First-principles data

## MgGeP2 (space group P-4m2, #115), 300 K
DFT-r2SCAN results
frequency below which heat is carried in 100 nm grains (50%): 98 cm-1
frequency below which heat is carried in 100 nm grains (90%): 182 cm-1

## Rb4OBr2 (space group I4/mmm, #139)
HSE06 + spin-orbit coupling results
undoped Seebeck coefficient (900 K): -477 μV/K

## MgRuSn4 (space group I4/mcm, #140)
r2SCAN + spin-orbit coupling results
remark: The undoped crystal's own electrons and holes change the coefficient by 10 μV/K or more up to 10²¹ per cm³ at 300 K, up to 10²¹ at 600 K and up to 10²¹ at 900 K, and the second set's often at heavier doping and lower temperature too. Those values, of which some even have their sign reversed, hang on the overlap, and on giving electrons and holes the same relaxation time. HSE06 gives these bands no gap
undoped carriers of each sign (300 K): 5.2e+20 per cm³
undoped carriers of each sign (600 K): 6e+20 per cm³
undoped carriers of each sign (900 K): 7e+20 per cm³

## AgTaO3 (space group R-3, #148)
DFT-r2SCAN results
remark: without LO-TO splitting
top optical phonon: 774 cm⁻¹

## ErFe2B2 (space group I4/mmm, #139)
DFT-r2SCAN results
highest mode slope: 3.2 cm-1/GPa
highest mode Gruneisen parameter: 0.92
bulk modulus: 162 GPa

## La3Ir2B2N3 (space group I4/mmm, #139)
DFT-r2SCAN results
highest phonon energy: 110 meV

## Sr(PF6)2 (space group P-4m2, #115)
DFT-r2SCAN results
refractive indices for light polarised (across c): 1.353
refractive indices for light polarised (along c): 1.351

## Ag3F8 (space group P21/c, #14), 300 K
DFT-r2SCAN results
lattice thermal conductivity within one 100 nm grain (a): 0.82 W/(m K)
lattice thermal conductivity within one 100 nm grain (b): 1.0 W/(m K)
lattice thermal conductivity within one 100 nm grain (c): 1.3 W/(m K)

## CdZn4O5 (space group I-4m2, #119)
DFT-r2SCAN results
refractive indices for light polarised (across c): 2.271
refractive indices for light polarised (along c): 2.284

## rock-salt YP (space group Fm-3m)
r2SCAN + spin-orbit coupling results
remark: The undoped crystal's own electrons and holes change the coefficient by 10 μV/K or more up to 10²⁰ per cm³ at 300 K, up to 10²⁰ at 600 K and up to 10²¹ at 900 K, and the second set's often at heavier doping and lower temperature too. Those values, of which some even have their sign reversed, hang on the overlap, and on giving electrons and holes the same relaxation time. r2SCAN can close a real gap. HSE06 gives these bands no gap
undoped Seebeck coefficient (300 K): -6 μV/K
undoped Seebeck coefficient (600 K): -12 μV/K
undoped Seebeck coefficient (900 K): -16 μV/K

## wurtz-stannite Cu2MgSiS4
DFT-r2SCAN results
rms displacement at 298 K (Cu, a): 0.124 Å
rms displacement at 298 K (Cu, b): 0.125 Å
rms displacement at 298 K (Cu, c): 0.115 Å
rms displacement at 298 K (Mg, a): 0.108 Å
rms displacement at 298 K (Mg, b): 0.116 Å
rms displacement at 298 K (Mg, c): 0.112 Å

## ZnTe6O13 (space group R-3)
DFT-r2SCAN results
rms displacement at 298 K (Zn, c): 0.097 Å
rms displacement at 298 K (Zn, perpendicular to c): 0.099 Å
rms displacement at 298 K (Te, c): 0.083 Å
rms displacement at 298 K (Te, perpendicular to c): 0.096 Å
rms displacement at 298 K (O, c): 0.106 Å
rms displacement at 298 K (O, perpendicular to c): 0.111 Å

## C6H4Ag2N4 (space group P21/c, #14), hole transport
r2SCAN + spin-orbit coupling results
Seebeck coefficient at 900 K (doping 1e+18 per cm³): 814 μV/K
Seebeck coefficient at 900 K (doping 1e+19 per cm³): 616 μV/K
Seebeck coefficient at 900 K (doping 1e+20 per cm³): 418 μV/K
Seebeck coefficient at 900 K (doping 1e+21 per cm³): 229 μV/K

## Ag3Hg2In3Te8 (space group P-4, #81), 300 K
r2SCAN+rVV10 results
median free path (heat carriers): 28 nm
median speed (heat carriers): 1.5 km/s
median lifetime (heat carriers): 13 ps

## BiZnO2F (space group P4mm, #99), n-type conduction
r2SCAN + spin-orbit coupling results
Seebeck coefficient at 300 K (doping 1e+18 per cm³): -412 μV/K
Seebeck coefficient at 300 K (doping 1e+19 per cm³): -217 μV/K
Seebeck coefficient at 300 K (doping 1e+20 per cm³): -64 μV/K

## Na2CN2 (space group C2/m, #12)
DFT-r2SCAN results
isochoric specific heat at 298 K: 1.07 J/(g K)